First-principles data

compound, symmetry, system, theory, remark, result
Sn₄S₃Se₃Te₂, Pm, "neutral Sn vacancy (V_Sn) (next to 2 S and 4 Se), 24-site supercell", r2SCAN+D3(BJ), -, mean outward shift of the defect site's first shell of neighbours -0.067 Å; largest shift of a host atom 1.347 Å
WMo intermetallic, R3, "neutral W vacancy (V_W) (14-fold site), 32-site supercell", r2SCAN, -, mean outward shift of the defect site's first shell of neighbours -0.028 Å; largest shift of a host atom 0.114 Å
MgZn2S3, P31m, "neutral S vacancy (next to 2 Mg and 2 Zn), 36-atom cell", r2SCAN, -, mean outward shift of the defect site's first shell of neighbours -0.320 Å; largest shift of a host atom 0.527 Å
Si8C7Ge, F-43m, "neutral C-on-Si antisite (4-fold site), 64-atom cell", r2SCAN, -, mean outward shift of the defect site's first shell of neighbours -0.196 Å; largest shift of a host atom 0.196 Å
K₂SiH₆ (potassium hexahydridosilicate), Fm-3m, "neutral Si vacancy (V_Si), 36-site supercell", HSE06, doubtful: the result may have an error that comes from the set-up or the analysis, mean outward shift of the defect site's first shell of neighbours -0.752 Å
CrCoAl₅ intermetallic, P4/mmm, "neutral Cr-on-Co antisite defect (Cr_Co), 28-site supercell", r2SCAN, -, mean outward shift of the defect site's first shell of neighbours 0.053 Å; largest shift of a host atom 0.064 Å
magnesium vanadium zinc oxide Mg₆VZnO₈, P4/mmm, "neutral O vacancy (Vac_O) (next to 5 Mg and 1 V), 32-site supercell", HSE06, -, mean outward shift of the defect site's first shell of neighbours -0.003 Å; largest shift of a host atom 0.100 Å
Pt₅Cu₃ intermetallic, P1, "neutral Pt vacancy (V_Pt) (site 1 of 5), 24-site supercell", r2SCAN, -, mean outward shift of the defect site's first shell of neighbours -0.051 Å; largest shift of a host atom 0.093 Å
ytterbium manganese antimonide YbMnSb₂, P4/nmm, "neutral Sb vacancy (V_Sb) (8-fold site), 32-site supercell", PBEsol, -, mean outward shift of the defect site's first shell of neighbours -0.061 Å; largest shift of a host atom 0.147 Å
iron gallium nitride Fe₇GaN₂, Fm-3m, "neutral N vacancy (V_N), 40-site supercell", r2SCAN, -, mean outward shift of the defect site's first shell of neighbours -0.095 Å; largest shift of a host atom 0.095 Å
In₇N₂PAs₄, Imm2, "neutral In vacancy (V_In) (site 5 of 7), 28-site supercell", r2SCAN, doubtful: a label or description may not fit the structure that was computed, mean outward shift of the defect site's first shell of neighbours 0.085 Å
Ti₂MoAl intermetallic, P4/mmm, "neutral Al-on-Ti antisite defect (Al_Ti), 32-site supercell", r2SCAN, -, mean outward shift of the defect site's first shell of neighbours -0.003 Å; largest shift of a host atom 0.038 Å